According to r²SCAN+rVV10, the band of the Mo-N stretch of N bonded to Mo and Si (mixed with the twist of NH2 bonded to two Si; Si-N stretch of N bonded to Mo and Si; one mode per cell) at the reacting site after the step N-MoF5* + N2H4 → N-MoF4(NHNH2)* + HF (earlier: MoF6 binds at N-H and loses F as HF; one surface proton had also moved) on (0001)-oriented β-Si3N4 with 6.0 NH2 and 6.0 NH surface species per nm² (A_cell = 1.5 nm²) (remark: not checked against measurements; the product may have lower forms) has an out-of-plane IR intensity per cell of 170 km/mol.

According to hybrid DFT (HSE06), a substitutional Mn impurity at the Ga site paired with a substitutional Ge impurity at the Ga site in GaN (charge +1, spin 2, about C1 symmetry, nucleus: Mn with 4 N at 1.92 to 2.08 Å, part of the defect and with the most spin) (remark: not checked against measurements) has a manganese-55 quadrupolar coupling constant of 94.2 MHz and an asymmetry of the EFG tensor of 0.18.

At the RPBE level, C in place of Si at the Σ = 5 (210) symmetric tilt grain boundary (tilt axis [001]) in fluorite NiSi2 (1 solute atom per 1.30 nm²) (remark: not checked against measurements; the solute relaxes over 1 Å off that site) shows a segregation energy from its most stable form, off the lattice sites beside an empty Si site, in bulk NiSi2 (negative if bound) (most stable site) of -2.03 eV.

At the ωB97M-V//ωB97X-D3(BJ) level, the gas-phase dissociative ionization e⁻ + GeH(NMe2)2 → GeH(NMe2) + NMe2⁺ (rearranged) + 2 e⁻ (remark: not checked against measurements) shows a 0 K thermochemical threshold energy of 6.96 eV.

According to DFT (r2SCAN), an O atom (bonded to 1 Ga and 2 Zn; to 1 Ga and 3 Zn without the defect; 3.80 Å from the defect) at interstitial H (charge +1; as a hydroxyl; nearest metals Ga at 2.2 Å, Ga at 2.4 Å, Ga at 2.6 Å, Ga at 3.1 Å and Zn at 3.3 Å) in amorphous Ga-Zn oxide (Ga:Zn = 2:1) (remark: not checked against measurements; a learned potential made the glass; without the cell's charged background, about 0.2 eV higher per unit of positive charge; with the core hole its sign may differ) has an O 1s BE shift (initial state only) vs. mean O BE of the defect-free film of 0.26 eV and an initial-state O 1s core-level shift (CLS) from the same atom's binding energy in the pristine structure of -0.12 eV.

According to DFT (r2SCAN), an O atom (neighbours Zn at 1.90 Å (which has 4 O), In at 2.09 Å (3 O), In at 2.19 Å (6 O); 3.41 Å from the defect) at an O vacancy with one H 3.6 Å away (charge -1; as H on metal; the missing O was bonded to 3 In; the metals nearest to the vacant site are Ga at 1.7 Å, In at 1.7 Å, In at 2.3 Å, In at 3.1 Å and In at 3.1 Å) in amorphous In-Ga-Zn oxide (In:Ga:Zn = 3:1:1) (remark: such values missed their lab check; a learned potential made the glass; it may ionize in a larger cell; metals trap two of the electrons, and in HSE06 such forms are almost never as stable as charge +1) has a C_Q (e²qQ/h) of ¹⁷O of 5.08 MHz and an asymmetry η_Q of the quadrupole coupling tensor of 0.66.

At the rev-vdW-DF2 level, an ordered monolayer of the amine C12H27N (R-NH2 → RNH2*, R = dodecyl) on adsorbate-free α-Al2O3(1-102) (molecular coverage 4.11 nm⁻², 1 per periodic cell) (remark: this kind of calculation missed its lab check; such changes were mostly too negative) shows a work function shift ΔΦ on coating (vacuum-level step, excluding band bending) of -2.18 eV.

According to DD-PBE0 on HSE06 geometries, K on Ga's site in beta-Ga2O3 [C2/m] (charge -1, spin 1/2, on the Ga site with 6 O at a mean 2.00 Å, about C1 symmetry, nucleus: Ga with 4 O at 1.81 to 1.91 Å, 1.91 Å from the atom with the most spin) (remark: this charge is never the stable one; the isotropic part lacks core polarization) has an isotropic hf interaction constant a of ⁶⁹Ga of -69.9 MHz and an axial hyperfine coupling constant b of ⁶⁹Ga (with A∥ = a + 2b) of 1.59 MHz.

According to PBEsol ΔSCF on r²SCAN+rVV10 geometries, a surface Ir atom (bonded to 9 Ir, and to Si of the adsorbate; 0.1 Å above the adsorbate-free surface's top heavy atom) beside reacted SiH2(NHtBu)2 (split into C8H20N2Si (on Ir) and 2 × H (on Ir)) on bare Ir(111) (coverage 0.63 per nm²) (remark: its lab check passed, but had no case like this; other products may be lower) has an E_B(Ir 4f7/2) (E_F = 0, calibrated to one experimental line) of 60.42 eV and a XPS chemical shift of Ir 4f7/2 from the substrate component of -0.39 eV.

At the DFT (r2SCAN) level, interstitial H near the interface of pseudomorphic Si on Si0.75Ge0.25(001) (2.7 Å into the Si0.75Ge0.25 from interface 1, bonded to 2 Si at charge +1, bonded to 1 Si at charge -1) (remark: one site in one model; the same calculation in HSE06 missed its lab check) shows a defect effective U parameter centered on charge state 0 of -0.12 eV.

At the harmonic transition-state theory on RPBE//rev-vdW-DF2 level, SiH2Cl2* dissociation to SiH2Cl* + Cl* over Cl-precovered (8.0 nm⁻²), Si-terminated tetragonal WSi2(112) (lateral cell area: 1.24 nm²) (remark: the surface itself rearranges; the layer rearranges into a lower form than its reference; the layer has a lower arrangement that the search missed; the barrier may be too high, as the path starts above the reactants' lowest state; counts from the reactant's rearranged layer; the top may be too high, as its layer is in a higher form than the reactant's; may include a further rebuilding of the surface; the reactant is unbound in this method, so this means little) shows a 200 °C forward rate constant, log10(k/s⁻¹) of -20.8, a 300 °C forward rate constant, log10(k/s⁻¹) of -15.0 and a 400 °C forward rate constant, log10(k/s⁻¹) of -11.0.

According to r²SCAN+rVV10 on r²SCAN geometries, one impact of a neutral 50 eV Ar atom on bare MgO(100) (incident along the normal, aimed at a point 0.1 Å from the highest Mg atom, on a line that passes 0.10 Å from Mg at the top and 0.09 Å from O 2.1 Å below the top, slab at 0 K, at the moment of the greatest force on the projectile) (remark: not checked against measurements; one trajectory, not a mean) has a potential energy referenced to the undisturbed surface and a distant projectile of 21.52 eV.

According to rev-vdW-DF2, AlH3(N(CH3)3) adsorbed on the Pt (111) facet (remark: this method missed its lab check) has an adsorbate binding energy (negative = attractive) of -0.49 eV and a formation energy relative to Al(s), CH4(g), NH3(g) and H2(g) of 2.12 eV.

According to PBE0-D3(BJ)//ωB97X-D3(BJ), the homogeneous gas reaction in which CoCl2 oxidatively adds CH4 to afford CoH(CH3)Cl2 (remark: the same calculation in ωB97M-V missed its lab check on activation energies) has a ΔH‡(298 K) relative to separated reactants on the doublet surface of 217.3 kJ/mol.

According to DFT (r2SCAN), the 4H polytype of SiC (P6₃mc) with thallium substituted for 6.25% of its silicon atoms (3.0×10²¹ dopants per cm³) (supercell with periodic neutral dopants, hexagonal site neighbouring 4 C, lattice constants from r2SCAN for the undoped host, 3m site) (remark: not checked against measurements; another form is close in energy, and other methods may prefer it) has a mean bond distance between the thallium atom and its first neighbours of 2.135 Å, a shortest Tl nearest-neighbor distance of 2.128 Å, a longest first-neighbour distance around the thallium atom of 2.138 Å, a displacement of the Tl atom from its ideal lattice site of 0.04 Å, a mean undoped-host bond length at the substitution site of 1.888 Å and an average linear lattice strain if the cell were allowed to relax of 1.258 %.

At the r²SCAN+rVV10//rev-vdW-DF2 level, the reaction Ru(cod)(CO)3* → Ru(cyclo[CCH2CH2CHCHCH2CH2CH])(CO)3* + H* on Ru(0001) precovered with 7.5 CO per nm² (1.59 nm² cell, cod: 1,5-cyclooctadiene) (remark: the same calculation in rev-vdW-DF2 missed its lab check on clean surfaces' barriers; a ligand is bound by another atom than usual) shows an activation energy from the adsorbed reactant of 0.54 eV.

At the r²SCAN+rVV10 level, pentakis(dimethylamino)tantalum(V) adsorbed on clean palladium(111) (molecular adsorption, coverage 0.95 nm⁻²) (remark: partly dissociated, with a bond stretched by over 18%) shows an adsorbate net charge from Bader analysis of 0.30 e and an adsorbate-induced work function change of -1.80 eV.

According to r²SCAN on HSE06 geometries, a substitutional Y impurity at the La site paired with a substitutional Y impurity at the La site in A-La2O3 (charge -1, spin 1/2, about C1 symmetry, nucleus: O with 1 Y at 2.27 Å and 3 La at 2.33 to 2.46 Å, 4.62 Å from the atom with the most spin) (remark: the defect's images may have set the spin's place; in a test radical the isotropic part was over 25% off the all-electron value) has a ¹⁷O A_iso of -4.04 MHz and a uniaxial hyperfine constant b of the oxygen-17 nucleus (A∥ = a + 2b) of -3.32 MHz.

According to hybrid DFT (HSE06), an As dangling bond (backed by two Ga and one As) with added NH2 near the interface of Al2O3 on As-terminated GaAs(001) (in the GaAs layer, 1.2 Å from its lower arsenic-terminated (001) boundary with Al2O3 (interface 2)) (remark: one site in one model; the site was built around H, so may be tight; a lower structure may be missing; the passivant also bonds to other atoms; not checked against measurements) has a passivation reaction energy (negative if exothermic) exchanging atoms with N2 molecules and H2 molecules at a Fermi level at mid-gap of GaAs of -0.31 eV and a reaction energy of passivation by NH3 with 1/2 H2 released (negative if exothermic), E_F at mid-gap of GaAs of 0.80 eV.

At the r²SCAN on r²SCAN+rVV10 geometries level, Zr-doped 2H-MoTe2 (P63/mmc) with 4.17% of Mo sites substituted (5.4×10²⁰ cm⁻³) (bulk, supercell with neutral dopants, fixed undoped r2SCAN+rVV10 lattice, Wyckoff site symmetry mm2, spin-orbit coupling omitted) (remark: not checked against measurements; another form is close in energy, and other methods may prefer it; its carriers are neither clearly free nor bound) shows an energy shift of the bottom of the conduction band on doping, with the cores of the host atoms lined up of 0.029 eV, an unfolded weight at the conduction band edge E_c of 92 %, a fraction of the conduction band edge state on zirconium of 0.7 % and an E_c(minority spin) − E_c(majority spin) of 0.060 eV.

According to PBEsol on HSE06 geometries, a substitutional Ta impurity at the Hf site paired with a substitutional Al impurity at the Hf site in ordered Hf0.5Zr0.5O2 [Pc] (polar orthorhombic phase, Hf and Zr in alternate (001) planes, charge -1, spin 1/2, about C1 symmetry, nucleus: Ta with 7 O at 1.97 to 2.34 Å, part of the defect and with the most spin) has a N↑ − N↓ in the atom's Voronoi cell of 0.543 electrons.

At the DD-PBE0 on HSE06 geometries level, Sr on Al's site in wurtzite AlN [P63mc] (charge +2, spin 3/2, about Cs symmetry, nucleus: Al with 4 N at 1.85 to 1.92 Å, 1.92 Å from the atom with the most spin, mean of 2 alike) (remark: the ground state is unsure; the isotropic part lacks core polarization) shows a ²⁷Al isotropic hyperfine coupling constant of -8.64 MHz and a ²⁷Al dipolar hyperfine coupling b (A_∥ = a_iso + 2b) of 0.22 MHz.

At the RPBE//rev-vdW-DF2 level, the reaction AlF* + H* → Al* + HF* on Al-terminated D023-ZrAl3(110) (remark: a lower path, on which other bonds change too, may exist) shows an activation energy relative to the separately adsorbed reactants of 2.12 eV.

At the r²SCAN+rVV10 on rescaled rev-vdW-DF2 geometries level, penetration of atomic oxygen into the aluminum-terminated (110) surface of Al3Ta (1.4 O nm⁻², initial state: lowest-energy site ≤ 2.15 Å deep, final state: lowest-energy site 2.15–5 Å deep) (remark: not checked against measurements; not the effective barrier, as the route passes a lower minimum that would trap the atom) shows a transition-state energy relative to the initial state, excluding zero-point energy of 0.73 eV.